DFT results

PBEsol ΔSCF on r2SCAN+rVV10 geometries run on 0.5 ML O(3-fold hollow)/Mo(110)-(2×1), Mo atom (in ClMoO2; bonded to 2 O and Cl, and to O and Mo of the surface) of the adsorbed product of the step MoO2Cl2 → MoO2Cl* + Cl*, areal coverage of 0.89 per square nanometer (remark: not checked against measurements; the product may have lower forms; less sure for a transition metal in a compound) finished: vacuum-referenced Mo 3d5/2 binding-energy shift (work function of the adsorbate-free surface added) vs. gas-phase MoO₂Cl₂ (Mo bonded to 2 O and 2 Cl) = -4.61 eV
r2SCAN ΔSCF on r2SCAN+rVV10 geometries run on clean Si-Co-Si trilayer-terminated CoSi₂(111), Mo atom (in Cl2MoO; bonded to O and 2 Cl, and to 3 Si and 2 Co of the surface) of reacted MoOCl4 (split into Cl2MoO (on Co and Si), Cl (on Si) and Cl (on Co and Si)), areal coverage of 0.91 per square nanometer (remark: not checked against measurements; other products may be lower; less sure for a transition metal in a compound) finished: Mo 3d5/2 CLS after adding the surface's pre-adsorption work function (ref. Mo bonded to O and 4 Cl in MoOCl₄ gas) = -6.36 eV, initial-state part of the Mo 3d5/2 shift (relative to Mo bonded to O and 4 Cl in gaseous MoOCl4, after adding the adsorbate-free surface's work function) = -2.93 eV, final-state (screening) part of the Mo 3d5/2 shift (relative to Mo bonded to O and 4 Cl in gaseous MoOCl4, after adding the adsorbate-free surface's work function) = -3.43 eV
r2SCAN ΔSCF on r2SCAN+rVV10 geometries run on a-HfO₂ with OH coverage of 6.7 nm⁻², Mo atom (bonded to 4 N, and to 2 O of the surface) of intact adsorbed Mo(NMe2)4, areal coverage of 0.84 per square nanometer (remark: not checked against measurements; one small patch, and a learned potential made the glass; a lower magnetic state wasn't used; at best metastable, as a reacted form is lower; less sure for a transition metal in a compound) finished: core-level Mo 3d5/2 binding-energy shift (relative to Mo bonded to 4 N in gaseous Mo(NMe2)4) = -0.01 eV, initial-state part of the Mo 3d5/2 shift (relative to Mo bonded to 4 N in gaseous Mo(NMe2)4) = 1.03 eV, final-state (screening) part of the Mo 3d5/2 shift (relative to Mo bonded to 4 N in gaseous Mo(NMe2)4) = -1.04 eV
RPBE ΔSCF on r2SCAN+rVV10 geometries run on bare C54-TiSi2(001), Mo atom (bonded to O and 4 Cl, and to 2 Si and Ti of the surface) of intact adsorbed MoOCl4, coverage 0.64 per nm² (remark: not checked against measurements; the thin slab distorts; the surface is metastable, as it has a lower form; partly dissociated, with a bond stretched by over 18%; at best metastable, as a reacted form is lower; about the mean of a spin-split line; less sure for a transition metal in a compound) finished: Mo 3d5/2 CLS after adding the surface's pre-adsorption work function (ref. Mo bonded to O and 4 Cl in MoOCl₄ gas) = -7.50 eV
PBEsol ΔSCF on r2SCAN+rVV10 geometries run on bare Au(111) surface, Mo atom (in Cl4Mo; bonded to 4 Cl, and to 2 Au of the surface) of the adsorbed product of the step MoCl5 → MoCl4* + Cl*, areal coverage of 0.86 per square nanometer (remark: not checked against measurements; the real surface's full reconstruction is left out; the product may have lower forms; about the mean of a spin-split line; less sure for a transition metal in a compound) finished: Mo 3d5/2 core-level shift vs. Mo bonded to 6 C in gaseous molybdenum hexacarbonyl (adsorbate-free surface work function added) = -1.02 eV
RPBE ΔSCF on r2SCAN+rVV10 geometries run on bare Ru(0001) surface, Mo atom (bonded to 8 C, and to 4 Ru of the surface) of intact adsorbed Mo(C6H6)2, areal coverage of 0.99 per square nanometer (remark: not checked against measurements; partly dissociated, with a bond stretched by over 18%; at best metastable, as a reacted form is lower; less sure for a transition metal in a compound) finished: shift in Mo 3d5/2 core ionisation energy (binding energy plus adsorbate-free surface work function) relative to molybdenum attached to 12 C in Mo(C₆H₆)₂ gas = 0.35 eV
PBEsol ΔSCF on r2SCAN+rVV10 geometries run on surface-fluorinated rutile SnO₂(110) (4.7 F_t and 4.7 F_br per nm²), Mo atom (in Cl2MoO2; bonded to 2 O and 2 Cl, and to 2 F of the surface) of reacted MoO2Cl2 (turned into Cl2FMoO2 (with F from the slab, on F and Sn)), areal coverage of 0.78 per square nanometer (remark: not checked against measurements; other products may be lower; less sure for a transition metal in a compound) finished: Mo 3d5/2 XPS chemical shift vs. Mo bonded to 2 O and 2 Cl in MoO₂Cl₂ vapor = -0.29 eV
PBEsol ΔSCF on r2SCAN+rVV10 geometries run on pristine β-Si₃N₄(0001), Mo atom (bonded to 6 C, and to Si of the surface) of intact adsorbed Mo(CO)6, areal coverage of 0.67 per square nanometer (remark: not checked against measurements; the surface is metastable, as it has a lower form; at best metastable, as a reacted form is lower; less sure for a transition metal in a compound) finished: core-level Mo 3d5/2 binding-energy shift relative to Mo bonded to 6 C in gaseous hexacarbonylmolybdenum = -0.73 eV
HSE06 ΔSCF on r2SCAN+rVV10 geometries run on AlN(0001) surface with 3/4 of the topmost Al atoms terminated by OH and the remaining 1/4 by H₂O, Mo atom (bonded to 2 O and 2 Cl, and to O of the surface) of intact adsorbed MoO2Cl2, areal coverage of 1.00 per square nanometer (remark: not checked against measurements; the slab has an unscreened polarization field; the surface is metastable, as it has a lower form; less sure, as electrons probably drifted into a level that the hole pulls down; less sure for a transition metal in a compound) finished: Mo 3d5/2 XPS chemical shift vs. Mo bonded to 2 O and 2 Cl in MoO₂Cl₂ vapor = -1.76 eV
RPBE ΔSCF on r2SCAN+rVV10 geometries run on bare θ-TaN(0001), ending in Ta, Mo atom (in ClMo; bonded to Cl, and to 3 Ta of the surface) of reacted MoO2Cl2 (split into ClMo (on Ta), 2 × O (on Ta) and Cl (on Ta)), coverage 1.12 per nm² (remark: not checked against measurements; the surface is metastable, as it has a lower form; other products may be lower; less sure for a transition metal in a compound) finished: vacuum-referenced Mo 3d5/2 binding-energy shift (work function of the adsorbate-free surface added) vs. gas-phase MoO₂Cl₂ (Mo bonded to 2 O and 2 Cl) = -7.21 eV
HSE06 ΔSCF on r2SCAN+rVV10 geometries run on bare Si(100), with buckled dimers (p(2×2)), Mo atom (in Cl3Mo; bonded to 3 Cl, and to 3 Si of the surface) of reacted MoCl5 (split into Cl3Mo (on Si) and 2 × Cl (on Si)), coverage 0.85 per nm² (remark: not checked against measurements; other products may be lower; about the mean of a spin-split line; less sure for a transition metal in a compound) finished: core-level Mo 3d5/2 binding-energy shift relative to Mo bonded to 6 C in gaseous hexacarbonylmolybdenum = -1.28 eV